Relaxed structures from a DFT study of the step HfCl4 → HfCl3* + Cl* on bare GaN(10-10)

They can include metastable forms, forms that only their symmetry keeps from distorting, and reference structures, such as a clean host or a free molecule. Many lattices were held, and may come from another functional. Learned potentials proposed many of the starting structures, and made any amorphous part.

A slab (4 Cl, 48 Ga, 1 Hf and 48 N atoms), relaxed in r2SCAN+rVV10 with the first 48 atoms held:
101
Lattice="10.8451 0 0 -4.9375 9.0948 0 0 0 22" pbc="T T F"
N 8.517 0.959 4.75
N 0.464 2.475 4.75
N 3.256 3.991 4.75
N 6.048 5.507 4.75
N -2.005 7.022 4.75
N 0.787 8.538 4.75
Ga 1.319 0.9 4.998
Ga 4.111 2.416 4.998
Ga 6.903 3.932 4.999
Ga -1.15 5.448 4.998
Ga 1.642 6.964 4.998
Ga 4.434 8.479 4.998
Ga 6.825 0.746 5.547
Ga -1.228 2.262 5.547
Ga 1.564 3.777 5.547
Ga 4.356 5.293 5.547
Ga -3.697 6.809 5.547
Ga -0.904 8.325 5.547
N 3.105 0.939 5.631
N 5.898 2.455 5.632
N -2.156 3.97 5.632
N 0.637 5.486 5.631
N 3.429 7.002 5.632
N -4.624 8.518 5.632
Ga -0.011 0.02 7.529
N 7.118 0.207 7.479
Ga 2.781 1.536 7.529
N -0.935 1.723 7.479
Ga 5.574 3.052 7.529
N 1.857 3.238 7.479
Ga -2.48 4.567 7.529
N 4.649 4.754 7.479
Ga 0.313 6.083 7.529
N -3.404 6.27 7.479
Ga 3.105 7.599 7.529
N -0.612 7.786 7.479
N 1.699 0.199 8.399
Ga 8.215 1.515 8.372
N 4.491 1.715 8.399
Ga 0.162 3.03 8.372
N 7.283 3.232 8.4
Ga 2.955 4.546 8.372
N -0.77 4.747 8.399
Ga 5.746 6.062 8.372
N 2.023 6.262 8.399
Ga -2.306 7.578 8.372
N 4.815 7.778 8.399
Ga 0.486 9.093 8.372
N 8.536 0.954 10.214
Ga 4.153 2.279 10.219
N 0.469 2.487 10.23
Ga 6.997 3.826 10.217
N 3.256 4.002 10.245
N 6.032 5.51 10.244
N -2.013 7.022 10.244
N 0.789 8.537 10.24
Ga 1.398 0.77 10.274
Ga -1.085 5.298 10.28
Ga 1.711 6.811 10.262
Ga 4.531 8.334 10.262
N 5.908 2.438 11.024
Ga 6.866 0.735 11.112
Ga 9.598 2.29 11.117
Ga 1.547 3.816 11.143
Ga 7.117 6.836 11.145
N 3.402 7.046 11.144
Ga -0.921 8.357 11.109
N 3.115 0.986 11.198
N 8.639 3.988 11.199
Ga 4.317 5.354 11.15
N 0.605 5.514 11.168
N -4.623 8.552 11.162
Ga 5.6 3.061 12.743
N 9.904 1.726 12.947
N 7.163 0.229 13.022
N 1.867 3.234 13.023
N 4.658 4.721 13.029
N 7.445 6.231 13.023
N -0.602 7.792 13.026
Ga 10.837 0.009 13.095
Ga 2.78 1.541 13.114
Ga 8.35 4.521 13.136
Ga 0.322 6.044 13.104
Ga 3.125 7.563 13.086
Ga 5.405 0.112 13.644
Ga 0.072 3.148 13.686
Ga -2.401 7.716 13.656
Ga 2.867 4.676 13.837
Ga 5.687 6.185 13.833
N 4.815 7.784 13.844
N 1.712 0.218 13.899
Ga 8.26 1.555 13.944
N 4.589 1.802 13.934
N -0.799 4.736 13.908
N 2.001 6.292 13.881
N 7.124 3.171 13.972
Hf 5.574 2.983 15.409
Cl 9.091 1.41 15.966
Cl 3.26 3.797 16.006
Cl 6.158 5.36 16.042
Cl 5.89 1.397 17.054

A slab (4 Cl, 48 Ga, 1 Hf and 48 N atoms), relaxed in rev-vdW-DF2 with the first 48 atoms held:
101
Lattice="10.8451 0 0 -4.9375 9.0948 0 0 0 22" pbc="T T F"
N 8.517 0.959 4.75
N 0.464 2.475 4.75
N 3.256 3.991 4.75
N 6.048 5.507 4.75
N -2.005 7.022 4.75
N 0.787 8.538 4.75
Ga 1.319 0.9 4.998
Ga 4.111 2.416 4.998
Ga 6.903 3.932 4.999
Ga -1.15 5.448 4.998
Ga 1.642 6.964 4.998
Ga 4.434 8.479 4.998
Ga 6.825 0.746 5.547
Ga -1.228 2.262 5.547
Ga 1.564 3.777 5.547
Ga 4.356 5.293 5.547
Ga -3.697 6.809 5.547
Ga -0.904 8.325 5.547
N 3.105 0.939 5.631
N 5.898 2.455 5.632
N -2.156 3.97 5.632
N 0.637 5.486 5.631
N 3.429 7.002 5.632
N -4.624 8.518 5.632
Ga -0.011 0.02 7.529
N 7.118 0.207 7.479
Ga 2.781 1.536 7.529
N -0.935 1.723 7.479
Ga 5.574 3.052 7.529
N 1.857 3.238 7.479
Ga -2.48 4.567 7.529
N 4.649 4.754 7.479
Ga 0.313 6.083 7.529
N -3.404 6.27 7.479
Ga 3.105 7.599 7.529
N -0.612 7.786 7.479
N 1.699 0.199 8.399
Ga 8.215 1.515 8.372
N 4.491 1.715 8.399
Ga 0.162 3.03 8.372
N 7.283 3.232 8.4
Ga 2.955 4.546 8.372
N -0.77 4.747 8.399
Ga 5.746 6.062 8.372
N 2.023 6.262 8.399
Ga -2.306 7.578 8.372
N 4.815 7.778 8.399
Ga 0.486 9.093 8.372
N 8.534 0.956 10.229
Ga 4.153 2.276 10.235
N 0.468 2.486 10.243
Ga 6.999 3.821 10.233
Ga 1.397 0.766 10.289
N 3.255 4.001 10.258
Ga -1.085 5.297 10.295
N 6.033 5.509 10.256
Ga 1.711 6.807 10.279
N -2.013 7.023 10.256
Ga 4.53 8.333 10.279
N 0.789 8.537 10.254
Ga 6.865 0.733 11.145
Ga 9.601 2.286 11.149
N 5.907 2.439 11.059
Ga -0.921 8.355 11.138
N 3.113 0.986 11.229
Ga 1.546 3.81 11.171
N 8.64 3.988 11.229
Ga 4.32 5.351 11.174
N 0.604 5.512 11.2
Ga 7.12 6.833 11.171
N 3.401 7.047 11.177
N -4.625 8.551 11.195
Ga 5.601 3.055 12.792
N 9.902 1.723 12.988
Ga 10.836 0.006 13.143
N 7.166 0.228 13.066
N 1.864 3.231 13.064
N 4.656 4.72 13.068
Ga 0.322 6.038 13.149
N 7.442 6.228 13.061
Ga 3.127 7.559 13.135
N -0.603 7.787 13.063
Ga 2.778 1.535 13.158
Ga 8.352 4.517 13.178
Ga 5.406 0.102 13.705
Ga -2.402 7.709 13.72
Ga 0.07 3.142 13.756
Ga 2.866 4.672 13.89
Ga 5.686 6.18 13.889
N 1.997 6.294 13.949
N 4.812 7.786 13.916
N 1.71 0.218 13.965
Ga 8.264 1.55 14.009
N 4.585 1.797 13.996
N 7.124 3.17 14.035
N -0.803 4.739 13.976
Hf 5.576 2.972 15.48
Cl 9.148 1.432 16.03
Cl 3.259 3.785 16.083
Cl 6.159 5.351 16.123
Cl 5.94 1.381 17.122

A slab (4 Cl, 48 Ga, 1 Hf and 48 N atoms), relaxed in PBEsol with the first 48 atoms held:
101
Lattice="10.8451 0 0 -4.9375 9.0948 0 0 0 22" pbc="T T F"
N 8.517 0.959 4.75
N 0.464 2.475 4.75
N 3.256 3.991 4.75
N 6.048 5.507 4.75
N -2.005 7.022 4.75
N 0.787 8.538 4.75
Ga 1.319 0.9 4.998
Ga 4.111 2.416 4.998
Ga 6.903 3.932 4.999
Ga -1.15 5.448 4.998
Ga 1.642 6.964 4.998
Ga 4.434 8.479 4.998
Ga 6.825 0.746 5.547
Ga -1.228 2.262 5.547
Ga 1.564 3.777 5.547
Ga 4.356 5.293 5.547
Ga -3.697 6.809 5.547
Ga -0.904 8.325 5.547
N 3.105 0.939 5.631
N 5.898 2.455 5.632
N -2.156 3.97 5.632
N 0.637 5.486 5.631
N 3.429 7.002 5.632
N -4.624 8.518 5.632
Ga -0.011 0.02 7.529
N 7.118 0.207 7.479
Ga 2.781 1.536 7.529
N -0.935 1.723 7.479
Ga 5.574 3.052 7.529
N 1.857 3.238 7.479
Ga -2.48 4.567 7.529
N 4.649 4.754 7.479
Ga 0.313 6.083 7.529
N -3.404 6.27 7.479
Ga 3.105 7.599 7.529
N -0.612 7.786 7.479
N 1.699 0.199 8.399
Ga 8.215 1.515 8.372
N 4.491 1.715 8.399
Ga 0.162 3.03 8.372
N 7.283 3.232 8.4
Ga 2.955 4.546 8.372
N -0.77 4.747 8.399
Ga 5.746 6.062 8.372
N 2.023 6.262 8.399
Ga -2.306 7.578 8.372
N 4.815 7.778 8.399
Ga 0.486 9.093 8.372
N 8.535 0.956 10.217
Ga 4.153 2.279 10.219
N 0.469 2.486 10.232
Ga 6.998 3.824 10.217
N 3.257 4.001 10.245
N 6.034 5.509 10.243
N -2.012 7.022 10.245
N 0.79 8.537 10.24
Ga 1.397 0.769 10.274
Ga -1.086 5.3 10.279
Ga 1.71 6.811 10.263
Ga 4.529 8.336 10.264
N 5.907 2.439 11.027
Ga 6.865 0.737 11.114
Ga 9.598 2.289 11.121
Ga 1.547 3.817 11.14
Ga 4.318 5.357 11.145
Ga 7.116 6.838 11.141
N 3.401 7.048 11.144
Ga -0.921 8.358 11.108
N 3.115 0.986 11.197
N 8.641 3.987 11.196
N 0.605 5.513 11.166
N -4.625 8.553 11.163
Ga 5.6 3.062 12.747
N 7.163 0.227 13.024
N 9.9 1.723 12.955
N 1.867 3.231 13.022
N 4.658 4.722 13.023
N 7.446 6.23 13.02
N -0.599 7.791 13.026
Ga 10.834 0.009 13.102
Ga 2.777 1.539 13.113
Ga 8.353 4.523 13.13
Ga 0.325 6.044 13.104
Ga 3.126 7.562 13.091
Ga 5.4 0.12 13.629
Ga -2.403 7.718 13.638
Ga 0.069 3.154 13.669
Ga 2.87 4.674 13.827
Ga 5.688 6.183 13.826
N 4.816 7.781 13.848
N 1.712 0.216 13.895
Ga 8.251 1.558 13.95
N 4.585 1.802 13.942
N -0.799 4.738 13.903
N 2.003 6.288 13.88
N 7.125 3.18 13.974
Hf 5.575 2.993 15.413
Cl 9.048 1.375 15.976
Cl 3.276 3.81 16.002
Cl 6.142 5.36 16.041
Cl 5.893 1.477 17.113
